DFT results

| Crystal | Space group | Case | Method | Ionization potential (IP) [eV] | experiment |
|---|---|---|---|---|---|
| rhombohedral Al4C3 (11-20) | R-3m | film thickness 8.4 Å | LDA | 4.90 | - |
| trigonal BaSr2O3 (10-10) | P-3m1 | film thickness 12.8 Å | PBEsol | 2.58 | - |
| monoclinic InGaAlN3 (001) | P2_1 | film thickness 4.9 Å | HSE06@PBE | 6.68 | - |
| orthorhombic BiF3 (010) | Pnma | film thickness 10.8 Å | PBE+D3 | 8.53 | - |
| wurtzite AlN | P63mc | (10-10) surface, 16.2 Å film | revPBE+D3(BJ) | 5.48 | AlN (P63mc): ionisation energy 9.5 eV (air-exposed epitaxial film, unchanged after sputter and anneal, synchrotron ARUPS) |
| B1 AgCl (110) | - | film thickness 11.9 Å | RPBE | 5.62 | AgCl (Fm-3m): ionisation energy 7.55 eV (UPS) |
| monoclinic InGaAl2N4 (010) | Cm | film thickness 8.1 Å | LDA | 5.76 | - |
| orthorhombic IrSbS (110) | Pmn2_1 | film thickness 12.1 Å | PBE0@PBE | 5.68 | - |
| monoclinic BiSb3SeTe5 | Cm | atomically thin sheet, 1 monolayer | PBEsol+D3(BJ) | 4.88 | - |
| ZnSiPAs | - | (11-20) film, about 8 Å thick (on the ordered crystal's own axes), with Bi for the outermost As | HSE06 | 4.21 | - |
| trigonal InGaN2 (11-20) | P3m1 | film thickness 6.7 Å | PBE+D3(BJ) | 5.37 | - |
| monoclinic SnPtS2Se2 | P2/m | atomically thin sheet, 1 monolayer | PBE+D3(BJ) | 5.95 | - |
| HfO2 | - | (001) film, about 8 Å thick | PBEsol | 5.25 | - |
| trigonal MgCd2SeTe2 (11-20) | P3m1 | film thickness 9.1 Å | HSE06@PBE | 6.00 | - |
| α-ZrNI | Pmmn | sheet, 2 layers | r2SCAN+D3(BJ) | 6.14 | - |
| cinnabar HgTe | P3121 | (10-10) surface, 10.4 Å film | HSE06@PBE | 5.14 | HgTe (F-43m): ionisation energy 5.5 eV (photoelectric threshold) |
| ZnCl2 | R-3m | sheet, 1 layer | r2SCAN+rVV10 | 8.19 | - |
| trigonal GaAlN2 (11-20) | P3m1 | film thickness 7.9 Å | PBE | 5.68 | - |
| trigonal TiGeCSi (11-20) | P3m1 | film thickness 5.4 Å | PBE | 4.64 | - |
| monoclinic Na3HF2 (001) | C2/m | film thickness 12.7 Å | LDA | 4.67 | - |
| orthorhombic Cd3SSeTe (100) | Imm2 | film thickness 8.9 Å | revTPSS | 5.48 | - |
| orthorhombic MgSiAs2 (010) | Pna2_1 | film thickness 8.4 Å | HSE06@PBE | 5.75 | - |
| trigonal ZrSSe | P3m1 | atomically thin sheet, 1 monolayer | LDA | 6.06 | - |
| ScAlN2 | R-3m | (10-10) surface, 3.5 Å film | PBEsol | 4.38 | - |